1. single potassium adatom on suspended monolayer HfSe<sub>2</sub> (1T polytype) without defects: rev-vdW-DF2 on r2SCAN+rVV10 geometries (remark: the same calculation in r2SCAN+rVV10 missed its lab check) E<sub>b</sub> at the lowest-energy site, relative to the free atom (positive = bound) 2.50 eV
2. isolated Mn atom on a suspended pristine 1H-WS<sub>2</sub> monolayer: RPBE on r2SCAN+rVV10 geometries (remark: the same calculation in r2SCAN+rVV10 missed its lab check) E<sub>b</sub> at the lowest-energy site, relative to the free atom (positive = bound) -0.05 eV, E<sub>TS</sub> (through-sheet penetration, free atom = 0) 2.54 eV
3. Au/h-BN free-standing monolayer with a pentagon-heptagon grain boundary, tilt angle 21.8°, homoelemental N-N bonds (one Au atom): rev-vdW-DF2 on r2SCAN+rVV10 geometries (remark: the same calculation in r2SCAN+rVV10 missed its lab check) E<sub>b</sub> at the lowest-energy site, relative to the free atom (positive = bound) 0.53 eV, E<sub>TS</sub> (through-sheet penetration, free atom = 0) 3.29 eV, ΔE<sub>min</sub> (ref. adatom on pristine sheet) -0.16 eV, energy at the through-sheet saddle point with respect to an adatom on the defect-free sheet 3.66 eV
4. single molybdenum adatom on suspended monolayer TiS<sub>2</sub> (1T polytype) without defects: RPBE on r2SCAN+rVV10 geometries (remark: the same calculation in r2SCAN+rVV10 missed its lab check) E<sub>b</sub> at the lowest-energy site, relative to the free atom (positive = bound) 4.54 eV, E<sub>TS</sub> (through-sheet penetration, free atom = 0) -2.87 eV
5. one Sc atom on free-standing graphene with a single C vacancy whose 3 rim atoms are replaced by N: RPBE on r2SCAN+rVV10 geometries (remark: the same calculation in r2SCAN+rVV10 missed its lab check; an electronic state is unsure) E<sub>b</sub> at the lowest-energy site, relative to the free atom (positive = bound) 5.40 eV, ΔE<sub>min</sub> (ref. adatom on pristine sheet) -4.54 eV
6. one Ti atom on free-standing graphene with a four-atom hole (one C and its three neighbours) whose 6 rim atoms each carry one H: HSE06+rVV10 on r2SCAN+rVV10 geometries (remark: the same calculation in r2SCAN+rVV10 missed its lab check) E<sub>b</sub> at the lowest-energy site, relative to the free atom (positive = bound) 2.62 eV, E<sub>TS</sub> (through-sheet penetration, free atom = 0) -2.42 eV, ΔE<sub>min</sub> (ref. adatom on pristine sheet) -1.28 eV, energy at the through-sheet saddle point with respect to an adatom on the defect-free sheet -1.07 eV
7. isolated Ta atom on a suspended pristine 1H-MoSe<sub>2</sub> monolayer: RPBE on r2SCAN+rVV10 geometries (remark: the same calculation in r2SCAN+rVV10 missed its lab check; a lower state that displaces an atom of the sheet isn't counted) E<sub>b</sub> at the lowest-energy site, relative to the free atom (positive = bound) 2.95 eV
8. lone Sr atom on a substrate-free h-BN monolayer with a four-atom hole left by taking out one N and its three nearest neighbours: HSE06+rVV10 on r2SCAN+rVV10 geometries (remark: the same calculation in r2SCAN+rVV10 missed its lab check) E<sub>b</sub> at the lowest-energy site, relative to the free atom (positive = bound) 8.51 eV, E<sub>TS</sub> (through-sheet penetration, free atom = 0) -8.40 eV, ΔE<sub>min</sub> (ref. adatom on pristine sheet) -8.27 eV, energy at the through-sheet saddle point with respect to an adatom on the defect-free sheet -8.16 eV
9. lone Mg atom on substrate-free pristine single-layer graphene: HSE06+rVV10 on r2SCAN+rVV10 geometries (remark: the same calculation in r2SCAN+rVV10 missed its lab check) E<sub>b</sub> at the lowest-energy site, relative to the free atom (positive = bound) 0.17 eV, E<sub>TS</sub> (through-sheet penetration, free atom = 0) 10.70 eV
10. W adatom on free-standing single-layer hexagonal BN with a four-atom vacancy (one N plus its three nearest neighbours) and 6 O-substituted rim atoms: RPBE on r2SCAN+rVV10 geometries (remark: the same calculation in r2SCAN+rVV10 missed its lab check) E<sub>b</sub> at the lowest-energy site, relative to the free atom (positive = bound) -0.18 eV, E<sub>TS</sub> (through-sheet penetration, free atom = 0) 1.85 eV, ΔE<sub>min</sub> (ref. adatom on pristine sheet) 0.07 eV, energy at the through-sheet saddle point with respect to an adatom on the defect-free sheet 1.74 eV
11. lone rhenium (Re) atom on free-standing monolayer h-BN with a six-atom vacancy (one ring) singly H-terminated at each of 6 rim atoms: rev-vdW-DF2 on r2SCAN+rVV10 geometries (remark: the same calculation in r2SCAN+rVV10 missed its lab check; a second code binds it more weakly; a lower state that displaces an atom of the sheet isn't counted) E<sub>b</sub> at the lowest-energy site, relative to the free atom (positive = bound) 0.09 eV
12. Al [Fm-3m], Ru-F pair (Ru on Al's site and F off-centre on a vacant Al site), 108-site supercell, 4.46 Å apart, on lattice sites 4.88 Å apart, sharing 1 host neighbour, F beside 3 Al: RPBE on rescaled r2SCAN geometries (remark: the same calculation in r2SCAN missed its lab check on indium's pairs in Cu and Ag; takes r2SCAN's k-mesh correction, which is too large for this functional; may include binding to the vacancy beside F; may not be converged with the k-mesh) binding energy (positive for attraction) 0.095 eV
13. single Pd atom on unsupported monolayer hexagonal BN with one B vacancy at 6% equibiaxial tensile strain: rev-vdW-DF2 on r2SCAN+rVV10 geometries (remark: the same calculation in r2SCAN+rVV10 missed its lab check) E<sub>b</sub> at the lowest-energy site, relative to the free atom (positive = bound) 6.17 eV, E<sub>TS</sub> (through-sheet penetration, free atom = 0) -5.57 eV, ΔE<sub>min</sub> (ref. adatom on pristine sheet) -4.75 eV, energy at the through-sheet saddle point with respect to an adatom on the defect-free sheet -4.15 eV
14. Mo [Im-3m, #229], Al_Mo-C_i pair, 108-atom host supercell: r2SCAN (remark: not checked against measurements; the interaction reaches far, so further shells and periodic images may matter) E<sub>b</sub> of the most stable configuration found (E<sub>b</sub> > 0 for attraction) 0.456 eV
15. single Cl atom on a freestanding h-BN monolayer with one B vacancy: r2SCAN+rVV10 (remark: barely checked against measurements) binding energy E<sub>b</sub> at the lowest-energy site (with respect to the isolated atom, positive for binding) 2.40 eV, energy relative to ½ Cl2 (at its deepest site) -1.11 eV, energy relative to an adatom on the pristine sheet (at its deepest site) -1.76 eV
16. Cu [Fm-3m, #225], pair of Cl atoms, each substituting for Cu,, 108-atom host supercell: RPBE on rescaled r2SCAN geometries (remark: the same calculation in r2SCAN missed its lab check on indium's pairs in Cu and Ag; the two sharing one site, which wasn't tried, may be lower; the interaction reaches far, so further shells and periodic images may matter) E<sub>b</sub> of the most stable configuration found (E<sub>b</sub> > 0 for attraction) 0.550 eV
17. one Cu atom on suspended single-layer 1H-WS<sub>2</sub> with a pair of neighbouring V_S in the upper face: r2SCAN+rVV10 (remark: this method missed its lab check) E<sub>b</sub> at the lowest-energy site, relative to the free atom (positive = bound) 3.18 eV, E<sub>TS</sub> (through-sheet penetration, free atom = 0) 1.01 eV, ΔE at the most stable site vs. bulk Cu 0.96 eV, E<sub>f</sub> of the penetration transition state (μ_Cu = bulk Cu) 5.15 eV, ΔE<sub>min</sub> (ref. adatom on pristine sheet) -1.73 eV, energy at the through-sheet saddle point with respect to an adatom on the defect-free sheet 2.46 eV
18. one Ag atom on free-standing pristine monolayer 1H-MoS2: r2SCAN+rVV10 (remark: this method missed its lab check) E<sub>b</sub> at the lowest-energy site, relative to the free atom (positive = bound) 0.87 eV, E<sub>TS</sub> (through-sheet penetration, free atom = 0) 5.48 eV, ΔE at the most stable site vs. bulk Ag 2.30 eV, E<sub>f</sub> of the penetration transition state (μ_Ag = bulk Ag) 8.64 eV
19. lone niobium (Nb) atom on free-standing monolayer h-BN with a six-atom vacancy (one ring) singly H-terminated at each of 6 rim atoms: RPBE on r2SCAN+rVV10 geometries (remark: the same calculation in r2SCAN+rVV10 missed its lab check) E<sub>b</sub> at the lowest-energy site, relative to the free atom (positive = bound) 0.93 eV, E<sub>TS</sub> (through-sheet penetration, free atom = 0) -0.49 eV, ΔE<sub>min</sub> (ref. adatom on pristine sheet) -0.47 eV, energy at the through-sheet saddle point with respect to an adatom on the defect-free sheet -0.02 eV
20. lone platinum atom on a free-standing one-layer 1T-PtSe<sub>2</sub> membrane with two Se vacancies, one in each face and as near each other as possible: RPBE on r2SCAN+rVV10 geometries (remark: the same calculation in r2SCAN+rVV10 missed its lab check) E<sub>b</sub> at the lowest-energy site, relative to the free atom (positive = bound) 4.64 eV, E<sub>TS</sub> (through-sheet penetration, free atom = 0) -2.86 eV, ΔE<sub>min</sub> (ref. adatom on pristine sheet) -2.06 eV, energy at the through-sheet saddle point with respect to an adatom on the defect-free sheet -0.28 eV
21. one Mo atom on free-standing monolayer 1H-WS2 with two S vacancies, one in each face and as close as they can be: RPBE on r2SCAN+rVV10 geometries (remark: the same calculation in r2SCAN+rVV10 missed its lab check) E<sub>b</sub> at the lowest-energy site, relative to the free atom (positive = bound) 2.78 eV, E<sub>TS</sub> (through-sheet penetration, free atom = 0) 0.78 eV, ΔE<sub>min</sub> (ref. adatom on pristine sheet) -2.47 eV, energy at the through-sheet saddle point with respect to an adatom on the defect-free sheet 1.09 eV
22. 1H-MoS<sub>2</sub> monolayer, free-standing, with one top-side S point vacancy and one Pt atom: rev-vdW-DF2 on r2SCAN+rVV10 geometries (remark: the same calculation in r2SCAN+rVV10 missed its lab check) E<sub>b</sub> at the lowest-energy site, relative to the free atom (positive = bound) 5.68 eV, E<sub>TS</sub> (through-sheet penetration, free atom = 0) 0.08 eV, ΔE<sub>min</sub> (ref. adatom on pristine sheet) -2.60 eV, energy at the through-sheet saddle point with respect to an adatom on the defect-free sheet 3.16 eV
23. one Cd atom on free-standing graphene with a four-atom vacancy (one C plus its three nearest neighbours removed) whose 6 rim atoms each carry one H: RPBE on r2SCAN+rVV10 geometries (remark: the same calculation in r2SCAN+rVV10 missed its lab check) E<sub>b</sub> at the lowest-energy site, relative to the free atom (positive = bound) -0.13 eV, E<sub>TS</sub> (through-sheet penetration, free atom = 0) 2.87 eV, ΔE<sub>min</sub> (ref. adatom on pristine sheet) 0.02 eV, energy at the through-sheet saddle point with respect to an adatom on the defect-free sheet 2.75 eV
24. Fe adatom on free-standing graphene with a divacancy having 4 edge C atoms substituted by O: r2SCAN+rVV10 (remark: this method missed its lab check; a lower state that displaces an atom of the sheet isn't counted) E<sub>b</sub> at the lowest-energy site, relative to the free atom (positive = bound) 1.87 eV, ΔE at the most stable site vs. bulk Fe 3.02 eV, ΔE<sub>min</sub> (ref. adatom on pristine sheet) -1.21 eV
25. one molybdenum atom on free-standing monolayer 1H-WSe<sub>2</sub> with a vacancy of one tungsten and three of its selenium neighbours (cut from the upper face): rev-vdW-DF2 on r2SCAN+rVV10 geometries (remark: the same calculation in r2SCAN+rVV10 missed its lab check) E<sub>b</sub> at the lowest-energy site, relative to the free atom (positive = bound) 7.59 eV, E<sub>TS</sub> (through-sheet penetration, free atom = 0) -6.22 eV, ΔE<sub>min</sub> (ref. adatom on pristine sheet) -6.77 eV, energy at the through-sheet saddle point with respect to an adatom on the defect-free sheet -5.39 eV
26. one Bi atom on suspended single-layer 1H-MoSe<sub>2</sub> with two adjacent Se2 double vacancies, each an empty column: rev-vdW-DF2 on r2SCAN+rVV10 geometries (remark: the same calculation in r2SCAN+rVV10 missed its lab check) E<sub>b</sub> at the lowest-energy site, relative to the free atom (positive = bound) 3.28 eV, E<sub>TS</sub> (through-sheet penetration, free atom = 0) -1.24 eV, ΔE<sub>min</sub> (ref. adatom on pristine sheet) -2.89 eV, energy at the through-sheet saddle point with respect to an adatom on the defect-free sheet -0.85 eV
27. single Cr atom on suspended graphene with a hexavacancy (one C6 ring missing) whose 6 rim atoms are each saturated with one F: rev-vdW-DF2 on r2SCAN+rVV10 geometries (remark: the same calculation in r2SCAN+rVV10 missed its lab check; a lower state that displaces an atom of the sheet isn't counted) E<sub>b</sub> at the lowest-energy site, relative to the free atom (positive = bound) 0.62 eV, ΔE<sub>min</sub> (ref. adatom on pristine sheet) -0.21 eV
28. Mo adatom on free-standing graphene with a divacancy having 4 edge C atoms substituted by N: r2SCAN+rVV10 (remark: this method missed its lab check) E<sub>b</sub> at the lowest-energy site, relative to the free atom (positive = bound) 6.22 eV, E<sub>TS</sub> (through-sheet penetration, free atom = 0) -5.88 eV, ΔE at the most stable site vs. bulk Mo -0.23 eV, E<sub>f</sub> of the penetration transition state (μ_Mo = bulk Mo) 0.11 eV, ΔE<sub>min</sub> (ref. adatom on pristine sheet) -5.93 eV, energy at the through-sheet saddle point with respect to an adatom on the defect-free sheet -5.59 eV
29. Ir [Fm-3m], C-O pair (interstitial C and O off-centre on a vacant Ir site), 108-site supercell, 2.68 Å apart, sharing no host neighbours, C beside 5 Ir, O beside 3 Ir: PBEsol on rescaled r2SCAN geometries (remark: not checked against measurements; may include binding to the vacancy beside O; the interaction reaches far, so further shells and periodic images may matter) binding energy (positive for attraction) 1.076 eV
30. one Rh atom on free-standing monolayer 1H-WS2 with a vacancy of one W and all its six S neighbours: RPBE on r2SCAN+rVV10 geometries (remark: the same calculation in r2SCAN+rVV10 missed its lab check; the empty opening is metastable) E<sub>b</sub> at the lowest-energy site, relative to the free atom (positive = bound) 6.45 eV, ΔE<sub>min</sub> (ref. adatom on pristine sheet) -4.40 eV
31. single Ca adatom on a free-standing pristine hexagonal SiO<sub>2</sub> bilayer: r2SCAN+rVV10 (remark: this method missed its lab check) E<sub>b</sub> at the lowest-energy site, relative to the free atom (positive = bound) 0.43 eV, E<sub>TS</sub> (through-sheet penetration, free atom = 0) 1.16 eV, ΔE at the most stable site vs. bulk Ca 1.80 eV, E<sub>f</sub> of the penetration transition state (μ_Ca = bulk Ca) 3.40 eV
32. one Sb atom on free-standing monolayer 1T-PtSe2 with one Pt vacancy: HSE06+rVV10 on r2SCAN+rVV10 geometries (remark: the same calculation in r2SCAN+rVV10 missed its lab check; a much deeper state that heals the lattice may be missing; a lower state that displaces an atom of the sheet isn't counted) E<sub>b</sub> at the lowest-energy site, relative to the free atom (positive = bound) 4.05 eV, ΔE<sub>min</sub> (ref. adatom on pristine sheet) -2.83 eV